Calculated properties

Task: estimate the rev-vdW-DF2 result for the reaction Rh(acac)(cod)* → Rh(CH3C(O)CHC(CH2)O)(cod)* + H* on Rh(111) precovered with 2.5 CH3 per nm² (1.57 nm² cell, acac: acetylacetonate, cod: 1,5-cyclooctadiene) (remark: the search may have missed a lower arrangement of the layer).
Answer: length of the breaking C-H bond in the transition state 1.41 angstrom, abs(ν<sub>imag</sub>) at the TS, rigid slab 708 cm-1, transition-state net Bader charge of the adsorbate -0.31 e and zero-point vibrational energy correction to the forward reaction barrier -0.15 eV

Q: What does rev-vdW-DF2 give for monoclinic Nb<sub>6</sub>C<sub>5</sub>?
A: The minimum C-C distance is 3.121 angstrom, the closest C-Nb contact is 2.119 angstrom and the minimum Nb-Nb distance is 3.072 angstrom.

Q: What does PBE0-D3(BJ)//ωB97X-D3(BJ) give for the electron-attachment-induced fragmentation of vapor-phase LaOF into LaF⁻ and neutral O (remark: not checked against measurements)?
A: The E<sub>th</sub> (thermochemical, 0 K) is 6.43 eV.

Q: What does ωB97M-V/SMD//B3LYP-D4 give for rupture of the silicon–oxygen bond of the low-k organosilicate model compound Si(OSiH<sub>3</sub>)(CH<sub>3</sub>)<sub>2</sub>-OSiH<sub>3</sub> by the OH⁻ anion in an aqueous medium (3 additional explicit H₂O, etchant at 1 mol L⁻¹, associative reaction path) (remark: this method missed its lab check)?
A: The ΔE<sub>elec</sub> of the reactant complex vs. separated reactants is -29.8 kJ mol⁻¹, the electronic energy of TS1 (Si–O bond formation) relative to the isolated reactants is -10.4 kJ mol⁻¹, the electronic energy of INT (adduct) relative to infinitely separated reactants is -40.9 kJ mol⁻¹, the electronic energy of TS2 (Si-O bond cleavage) relative to the separated reactants is -28.9 kJ mol⁻¹ and the electronic energy ΔE of the product complex referenced to the free reactants is -70.9 kJ mol⁻¹.

Q: What does harmonic transition-state theory on r²SCAN+rVV10//rev-vdW-DF2 give for Ti(HCl)(NH)Cl* formation from Ti(NH<sub>2</sub>)Cl<sub>2</sub>* on N/Ti-terminated TiN(100) (remark: the same calculation in rev-vdW-DF2 missed its lab check on barriers)?
A: The log10(k<sub>1</sub>/s⁻¹), forward step, T = 200 °C is -12.9, the log10(k<sub>1</sub>/s⁻¹), forward step, T = 300 °C is -8.1, the log10(k<sub>1</sub>/s⁻¹), forward step, T = 400 °C is -4.8 and the decadic logarithm of the backward rate coefficient in s⁻¹ at 300 °C is 11.7.

Task: estimate the r²SCAN ΔSCF result for As<sub>O</sub> in corundum (alumina) (charge +1, atom: O with 3 Al at 1.87 to 2.16 Å and 1 As at 1.98 Å, 2.0 Å from the defect) (remark: such values missed their lab check).
Answer: O 1s core-level shift relative to the perfect crystal 0.66 eV, initial-state term of ΔE<sub>B</sub>(O 1s) (defective minus perfect crystal) 1.50 eV and core-hole screening component of the oxygen 1s XPS chemical shift vs. the defect-free crystal -0.84 eV

Task: estimate the ωB97M-V//ωB97X-D3(BJ) result for the gas-phase dissociation P(iPr)Cl2⁻ → PCl2 + iPr⁻ (remark: not checked against measurements).
Answer: fragmentation energy at 0 K 4.02 eV

Task: estimate the ωB97M-V/SMD//B3LYP-D4 result for the second transition state in the aqueous cleavage of the In-O bond of [In(OH)3-OSi(OH)3]⁻ (a cluster model of a silicate of In) by H3PO4 (3 further explicit waters, etchant at 1 mol/L, a path on which the metal first binds the new group; at this point: H transfer).
Answer: Wiberg bond order between the central In and the leaving O 0.31, IAO partial charge of the central In 1.58 e and partial charge on the leaving oxygen from intrinsic atomic orbital analysis -0.97 e

Q: What does rev-vdW-DF2 give for an adlayer of Al(CH3) on Al/Ni-terminated NiAl(110) (0.94 nm² cell) (remark: not checked against measurements; the surface itself rearranges)?
A: The ΔE<sub>f</sub> per adsorbate at 10.7 nm^-2 vs. Al(s), CH<sub>4</sub>(g), H<sub>2</sub>(g), mean is 0.22 eV.

Q: What does RPBE//rev-vdW-DF2 give for the surface reaction CH<sub>2</sub>CHC(O)CHCCC(ads) + O(ads) → CH<sub>2</sub>CC(O)CHCCC(ads) + OH(ads) on Ir(211) (remark: not checked against measurements)?
A: The reaction energy E<sub>rxn</sub>, non-interacting separate adsorbates is 0.15 eV.

Task: estimate the DD-r²SCAN + one-dimensional multiphonon theory with HSE06 coupling result for La<sub>Hf</sub> in monoclinic hafnium oxide (M<sub>tot</sub> = 1 μ_B at q = 0, M<sub>tot</sub> = 0 μ_B at q = -1) (remark: the host also self-traps holes; from an extrapolated curve; near or past the s-wave limit, so it only shows fast capture; such values missed their lab check badly, and real capture can be far faster).
Answer: σ<sub>p</sub>(T = 300 K) for direct multiphonon capture of a hole at a defect of charge -1 1.6e-13 cm²

Q: What does PBEsol ΔSCF on r²SCAN+rVV10 geometries give for an N atom (in C9H17N2Zr; bonded to 2 C and Zr, and to Zr of the surface; one of 2 alike) of the adsorbed product of the step O-H* + ZrCp(NMe2)3 → O-Zr(C5H5)(NMe2)2* + HNMe2 on monoclinic ZrO<sub>2</sub>(-111) hydroxylated to 4.5 bridged OH groups/nm² (coverage 0.75 × 10¹⁴ cm⁻²) (remark: its lab check passed, but had no case like this; the product may have lower forms)?
A: The N 1s core ionization energy (relative to the vacuum level of the surface with no adsorbate, calibrated using one experimental peak) is 402.80 eV.

Task: estimate the r²SCAN+rVV10 on r²SCAN geometries result for the recoil ejection of CH from the surface of 4H-SiC(000-1), with one H on each top C atom (COM kick to CH along the outward normal, 3 C-Si bonds to slab, group's C at depth 1.10 Å from topmost atom, A<sub>cell</sub> = 0.98 nm², T = 0 K) (remark: not checked against measurements).
Answer: frozen-fragment dissociation energy for loss of neutral CH 10.64 eV

Q: What does r²SCAN+rVV10 give for a surface O atom (bonded to 3 Ru, and to Zr of the adsorbate; 0.2 Å above the adsorbate-free surface's top heavy atom) beside intact adsorbed ZrCl4 on Ru(0001)-p(2×2)-O (θ = 1/4, hcp sites) (coverage 0.99 × 10¹⁴ cm⁻²)?
A: The O-Ru bond length (min) is 2.12 angstrom, the maximum O–Ru bond length is 2.14 angstrom and the oxygen–zirconium bond distance to the adsorbate is 2.02 angstrom.

Task: estimate the DFT-r2SCAN result for the 24 In atoms in amorphous InGaZnO4 of low density (5.53 g/cm³) (defect-free, quenched sample 4) (remark: not checked against measurements; a learned potential made the glass).
Answer: site-to-site standard deviation of the initial-state indium 1s core-level shift 0.20 eV, initial-state min(E<sub>B</sub>) − ⟨E<sub>B</sub>⟩ for In 1s -0.43 eV and ΔBE_max(In 1s) (initial-state approximation, referenced to the site average) 0.33 eV

Q: What does r²SCAN+rVV10 give for a surface In atom (bonded to 2 F and 4 O; 2.1 Å below the surface's top heavy atom; one of 7 alike) of F-terminated bixbyite In<sub>2</sub>O<sub>3</sub>(111) (10.1 F nm⁻²) (remark: one of several forms of this termination)?
A: The In-F bond length (min) is 2.15 angstrom, the maximum In–F bond length is 2.16 angstrom, the In-O bond length (min) is 2.17 angstrom and the maximum In–O bond length is 2.28 angstrom.